Computed values

Task: estimate the rev-vdW-DF2 result for AlH(CH3)2 adsorbed on Al-terminated θ-CuAl2(001) precovered with 3.8 (Cp) per nm² (supercell area of 1.83 nm²) (remark: this method missed its lab check on clean surfaces; the surface itself rearranges; an adsorbed state may be short-lived; the search may have missed a lower arrangement of the layer).
Answer: adsorption energy (negative if bound) -0.82 eV

Q: What does r2SCAN+rVV10 give for W(CO)₆ on the hydroxylated (111) surface of cubic bixbyite In₂O₃, 3.4 bridging OH nm⁻² (associative (non-dissociative) adsorption at 0.56 nm⁻²) (remark: not checked against measurements; a bond of the surface opens)?
A: The adsorption energy (negative if bound) is -0.97 eV.

Q: What does r2SCAN+rVV10//rev-vdW-DF2 give for RhCl₃ on MnP-type RhSi(011) (axes b < a < c), Si termination, precovered with 12.6 Si per nm² (supercell area of 1.58 nm²) (remark: the same calculation in rev-vdW-DF2 missed its lab check on clean surfaces; the surface itself rearranges; the layer rearranges into a higher form than its reference, and a lower one may exist; it may split as it lands; the search may have missed a lower arrangement of the layer)?
A: The adsorption energy (negative if bound) is -6.32 eV.

Task: estimate the rev-vdW-DF2 result for adsorbed TiF₄ on the aluminum-terminated (110) surface of Al₃Ti already bearing 7.1 CH₃ per square nanometer (supercell area of 1.4 nm²) (remark: this method missed its lab check on clean surfaces; the surface itself rearranges; the layer rearranges into a lower form than its reference; an adsorbed state may be short-lived; the layer has a lower arrangement that the search missed; the search may have missed a lower arrangement of the layer; the layer is metastable).
Answer: adsorption energy (negative if bound) -1.38 eV and change in adsorption energy from the clean surface (positive if weaker) 0.96 eV

Task: estimate the optB88-vdW//rev-vdW-DF2 result for MoH2Cp2 adsorbed on Mo(321) precovered with 6.6 CO per nm² (1.67 nm² cell) (remark: the same calculation in rev-vdW-DF2 missed its lab check on clean surfaces; an adsorbate's ring lies on the surface, and has nearly left its metal).
Answer: adsorption energy (negative if bound) -3.50 eV

Task: estimate the optB88-vdW//rev-vdW-DF2 result for adsorbed CH₃ on the iridium (211) surface already bearing 1.6 methylcyclopentadienyl groups per square nanometer (supercell area of 1.82 nm²) (remark: the same calculation in rev-vdW-DF2 missed its lab check on clean surfaces).
Answer: adsorption energy (negative if bound) -2.50 eV

Q: What does rev-vdW-DF2 give for C₆H₆ on a C54 TiSi₂(131) surface terminated by both Si and Ti atoms (indexed with a < b < c) (remark: this method missed its lab check)?
A: The adsorption energy (negative if bound) is -1.46 eV and the formation energy (against CH4(g) and H2(g)) is 4.90 eV.

Task: estimate the r2SCAN+rVV10 result for acetic acid adsorbed on Si(111), with one F on each top Si atom (associative (non-dissociative) adsorption at 0.87 nm⁻²) (remark: not checked against measurements; an idealized termination).
Answer: adsorption energy (negative if bound) -0.62 eV

Q: What does r2SCAN+rVV10//rev-vdW-DF2 give for SiH₃N(CH₃)₂ adsorbed on the Cp-precovered, Ni/Si-terminated NiSi(111) surface (1.9 Cp/nm²) (supercell area of 1.54 nm²) (remark: the same calculation in rev-vdW-DF2 missed its lab check on clean surfaces; an adsorbed state may be short-lived)?
A: The adsorption energy (negative if bound) is -0.87 eV.

Q: What does r2SCAN+rVV10//rev-vdW-DF2 give for TaF₅ adsorbed on an aluminum-terminated Al₃Ta(110) slab precovered with 2.9 iodine atoms per nm² (supercell area of 1.4 nm²) (remark: the same calculation in rev-vdW-DF2 missed its lab check on clean surfaces; an adsorbed state may be short-lived)?
A: The adsorption energy (negative if bound) is -2.43 eV and the change in adsorption energy from the clean surface (positive if weaker) is 0.14 eV.

Q: What does HSE06-D3//r2SCAN+rVV10 give for SiH₂Cl₂(ads) on bare α-phase Al₂O₃(1-102) (associative (non-dissociative) adsorption at 0.82 nm⁻²) (remark: not checked against measurements)?
A: The adsorption energy (negative if bound) is -2.41 eV.

Q: What does r2SCAN+rVV10//rev-vdW-DF2 give for adsorbed CH₄ on Al₃Sc(111) (mixed Al/Sc termination, CH₃ precoverage 8.6 nm⁻²) (supercell area of 1.16 nm²) (remark: the same calculation in rev-vdW-DF2 missed its lab check on clean surfaces)?
A: The adsorption energy (negative if bound) is -0.18 eV and the change in adsorption energy from the clean surface (positive if weaker) is 0.03 eV.

Q: What does rev-vdW-DF2 give for adsorbed Al(C₂H₅)₃ on IrAl(110) (mixed Al/Ir termination, C₂H₅ precoverage 3.9 nm⁻²) (supercell area of 1.02 nm²) (remark: this method missed its lab check on clean surfaces; an adsorbed state may be short-lived; it may split as it lands)?
A: The adsorption energy (negative if bound) is -1.04 eV.

Task: estimate the HSE06-D3//r2SCAN+rVV10 result for CO2 adsorbed on α-cristobalite SiO2(101) with 4.9 F per nm² (coverage 0.61 per nm², intact) (remark: not checked against measurements).
Answer: adsorption energy (negative if bound) -0.21 eV

Task: estimate the rev-vdW-DF2//r2SCAN+rVV10 result for Zr(NMe2)4 adsorbed on hydroxylated monoclinic HfO2(001), with 7.6 bridging OH per nm² (coverage 0.95 per nm², intact) (remark: not checked against measurements; at best metastable, as a reacted form is lower in r2SCAN+rVV10).
Answer: adsorption energy (negative if bound) -1.80 eV

Q: What does rev-vdW-DF2//r2SCAN+rVV10 give for Zr(NEtMe)4 adsorbed on Ge(100)-(2×1), with one OH and one H on each dimer, and every OH on the same side of the row (associative (non-dissociative) adsorption at 0.39 nm⁻²) (remark: not checked against measurements; at best metastable, as a reacted form is lower in r2SCAN+rVV10)?
A: The adsorption energy (negative if bound) is -1.12 eV.